DFT results

Within r2SCAN+rVV10, tricarbonyl(2,3-dimethylbutadiene)ruthenium adsorbed on Si(100)-(2×1), with one Cl on each dimer atom (1.18 nm² cell) is found to have a shortest distance from the molecule's H to the surface's Cl of 2.89 Å.

the unimolecular decomposition of BOF2(g) to BOF(g) and F(g) was studied in r2SCAN-D4//ωB97X-D3(BJ) (remark: not checked against measurements), where its ΔE_diss(0 K) equals 3.34 eV.